Calculated properties

crystal; space group; system; method; remark; result
In3AlN2As2; C2; -; SevenNet-0 (machine-learned potential); without LO-TO splitting; highest Γ-point phonon frequency 547 cm-1
trigonal In4N2PAs; P3m1, No. 156; -; PBEsol; -; formation enthalpy 0.1 eV/atom
KNaCdSn; F-43m; -; r2SCAN; -; formation enthalpy -0.2 eV/atom
tetragonal NiRh2TiB; P4/mmm, No. 123; -; HSE06; -; cell volume per atom 13 A^3/atom
cubic GaAuYLi; F-43m, No. 216; -; PET-OMat-S (machine-learned potential); -; formation enthalpy -0.6 eV/atom
tetragonal CuIrMg4; I422, No. 97; at 5 GPa; HISS; -; calculated band gap E_g 0.0 eV
orthorhombic HfCdCu2Se2Te2; Fmm2, No. 42; +1% biaxial strain in the (001) plane; PBEsol; doubtful; "average high-frequency dielectric constant 10.81; zero-frequency electronic refractive index (directional average) 3.288"
In4S4TeSe; Imm2; -; PBEsol; without LO-TO splitting; highest Γ-point phonon frequency 337 cm-1
monoclinic AlScO3; P21/m, No. 11; +3% biaxial strain in the (100) plane, other dimensions held; r2SCAN; without LO-TO splitting; highest Γ-point phonon frequency 764 cm-1
tetragonal In3CdBa; I-4m2, No. 119; +1% uniaxial strain along [100]; HISS; -; calculated band gap E_g 0.0 eV
hexagonal MoTaC2; P-6, No. 174; -; PBEsol; -; "C44 123.1 GPa; ν (Hill average) 0.309; polycrystalline longitudinal sound velocity 6.545 km s⁻¹; S-wave velocity of the polycrystalline material 3.443 km s⁻¹; θ_D from the mean sound velocity 510.9 K"
rhombohedral SrRaBr4; R-3m, No. 166; -; LDA+SOC; doubtful: it includes the strain energy of another functional's geometry; formation enthalpy -2.4 eV/atom
cubic InNiAu; F-43m, No. 216; -; LDA; without LO-TO splitting; highest Γ-point phonon frequency 188 cm-1
rhombohedral CuPt3Y2; R-3m, No. 166; -; HSE06; -; calculated band gap E_g 0.0 eV
Sr3PBr3; Pm-3m; -; HISS; -; "calculated smallest direct gap 2.583 eV; hole effective mass (harmonic mean over directions) 0.459 m₀; Voigt–Reuss–Hill shear modulus 21.83 GPa; Young's modulus E in the Hill approximation 53.98 GPa; C11 81.91 GPa; C12 10.25 GPa"
TaZn2Sb; I-4m2; -; MACE-MPA-0 (machine-learned potential); -; "Voigt–Reuss–Hill shear modulus 56.94 GPa; Young's modulus E in the Hill approximation 150.6 GPa; C11 189.9 GPa; C12 156.2 GPa; C13 86.25 GPa; C33 234.6 GPa"